Calculated properties

rhombohedral BiFeO₃, at a pressure of 20 GPa by DFT (r2SCAN) => calculated minimum vertical band gap 1.548 eV
Ge₂HfO₈Zr (I4̄), (001)-plane biaxial strain: -2.25%, cell clamped out of plane by HSE06@PBE => calculated energy band gap 6.12 eV
CHfNNb (R3m), -1.5% strain applied along the [0001] axis by DFT (PBE) => unit cell dimension a 3.207 Å, c-axis lattice parameter 15.51 Å, crystal density 10.73 g/cm³, average nearest-neighbor distance 2.242 Å, min. N–1NN distance 2.273 Å, longest center-to-vertex distance in the N coordination polyhedron 2.281 Å
GeHf₂Sn (P3m1) by WC (remark: doubtful: it includes the strain energy of another functional's geometry) => formation energy from the elements 0.27 eV per atom
L12 MnPt₃ (Pm3̄m), ferromagnetic configuration by DFT-LDA => DOS near EF (about ±0.4 eV) 0.818 states/eV per atom, spin polarization near the Fermi level 40.97 %, largest atomic spin magnetic moment 3.546 μ_B [experiment: MnPt3 (Pm-3m): ordered moment 3.72 μB (for Mn, Mn site, incompletely ordered alloy, polarized neutron diffraction)]
WGeSi (Cmcm) by DFT (PBE) (remark: doubtful) => DOS near EF (about ±0.2 eV) 0.173 states/eV per atom
MgZnO2 (P3m1), +0.5% biaxial strain in the (0001) plane by rigid-ion Morse (force field) => cell volume per atom 11.9 Å^3/atom
Ag2S (Cmcm) by DFT (PBEsol) => longest center-to-vertex distance in the Ag coordination polyhedron 2.638 Å
Al₂BaO₆Zr (R32), at a pressure of 4 GPa by DFT (PBE) => cell volume per atom 10.9 Å^3/atom
half-Heusler HfPtSn, in the TiPtSn lattice by DFT (PBE) => orientationally averaged effective hole mass (harmonic average) 0.417 m₀
SeTl (P6₃/mmc), -0.5% equibiaxial strain in (0001) by DFT (r2SCAN) => out-of-plane strain ε⊥ for the (0001) orientation 0.297 %
L12 TiZn₃, +2% strain applied along the [110] axis by WC => DOS near EF (about ±0.2 eV) 0.728 states/eV per atom, mean magnitude of the group velocity on the Fermi surface 3.605 10⁵ m/s